Ba2(SO4)2·H2O in P3121 was studied in r2SCAN, where its formation energy from the elements equals -2.13 eV per atom. Within r2SCAN, lanthanum yttrium silver fluoride (LaY2Ag3F12) in No. 174 is found to have a formation energy from the elements of -3.38 eV per atom. Within r2SCAN+U, CaMoO3 in Pnma is found to have a formation energy from the elements of -2.63 eV per atom. In the lab, it shows a formation enthalpy of -299.4 kcal/mol, or -2.597 eV/atom (298 K). Within r2SCAN+D4, Sb8Te in P-3m1 is found to have a formation energy from the elements of 0.03 eV per atom. Within r2SCAN, hafnium zirconium gold nitride (HfZr2Au2N2) in No. 166 is found to have a formation energy from the elements of -1.22 eV per atom. Within r2SCAN, SrPd4Al in P4/mmm is found to have a formation energy from the elements of -0.64 eV per atom. Sr2Hf3O8 in C2/m was studied in r2SCAN, where its formation energy from the elements equals -3.62 eV per atom. Within r2SCAN, La2ThAlC in P4/mmm is found to have a formation energy from the elements of -0.28 eV per atom.